DFT results

Calculations on Ga2InN3 [P-3m1] (+1% uniaxial strain along [11-20]) with GFN1-xTB (tight binding) yield an average volume per atom of 12 A^3/atom. Calculations on PbReS₂Se₂ [P3m1] with rev-vdW-DF2 yield an E_form of 0.0 eV per atom. With PBE, we obtain for Ni₄Ta₄Ge₇ [I4/mmm] a unit-cell edge length a of 13.04 angstrom and a lattice constant c of 5.127 angstrom. Calculations on Ga₃PAsSb [P3m1] with PET-OMat-S (machine-learned potential) yield an E_form of -0.2 eV per atom. Calculations on a 2D form of Bi₂Se₃ with HSEsol yield a valence band maximum below the vacuum level of 6.5 eV. With revTPSS, we obtain for Hf₂SnGeO₈ [Immm] a computed minimum direct energy gap of 2.070 eV. Calculations on ScGaN₂ [Cm] ((001) in-plane biaxial strain of -2.25%) with PET-OMat-S (machine-learned potential) yield an average volume per atom of 13 A^3/atom. With PBE, we obtain for Ni₃Cu₂Al₅ [P4/mmm] (uniaxial strain ε = -3% along [110]) an average volume per atom of 12 A^3/atom. With PBEsol, we obtain for KLaSn₂O₆ [P4/mmm] (remark: doubtful) a hole eff. mass (directional harmonic avg.) of 1.855 m₀. With PBEsol, we obtain for ZrTi₃O₈ [Pm] (uniaxial strain ε = +2% along [100]) a unit-cell edge length a of 6.157 angstrom, a cell parameter along the b axis of 3.814 angstrom, a lattice constant c of 9.007 angstrom, a crystal density of 2.848 g/cm³, an average nearest-neighbour interatomic distance of 1.859 angstrom and a shortest center-to-vertex distance in the Zr coordination polyhedron of 1.938 angstrom. Calculations on WO3 [P4/nmm] (+2.25% uniaxial strain along [001]) with PBEsol yield a unit-cell edge length a of 5.317 angstrom, a lattice constant c of 4.001 angstrom, a crystal density of 6.805 g/cm³, an average nearest-neighbour interatomic distance of 1.831 angstrom, a shortest center-to-vertex distance in the O coordination polyhedron of 1.762 angstrom and a longest O–neighbour distance in the first coordination sphere of 1.900 angstrom. In the lab, unstrained WO3 (P21/c) shows a density of 7.16 g/cm³ (specific gravity). In the lab, unstrained WO3 (α (tetragonal), P4/nmm) shows a = 5.25, c = 3.915 Å (phase stable 720 to 900 C). Calculations on Al₃P₂As [P3m1] with GW (G₀W₀@PBE) yield a computed minimum direct energy gap of 3.023 eV. Calculations on HfZr5Ti4Si6 [Amm2] with PET-OMAD-S (machine-learned potential) yield a B_0 of 124 GPa. Calculations on Ga₄As₃N [P-43m] with RPBE+D3 yield a computed band gap of 0.0 eV. With SevenNet-0 (machine-learned potential), we obtain for a 2D form of ZrPtS₄ (+2% in-plane uniaxial strain perpendicular to the shortest lattice vector, other dimensions fixed) (remark: without LO-TO splitting) an ω_max(Γ) of 317 cm^-1. Calculations on Au [Im-3m] with PBEsol yield a mean Fermi velocity ⟨v_F⟩ of 13.94 10⁵ m/s, a C11 of 162.6 GPa, a C12 of 173.1 GPa and a C44 of 71.57 GPa.